HoNiB4 (I4/mmm): calculated and measured properties

Lattice constant c
- calculated, DFT (PBE): 8.494 Å
- experiment: 8.506 Å (298 K)

Lattice constant a
- calculated, DFT (PBE): 7.51 Å
- experiment: 7.505 Å (298 K)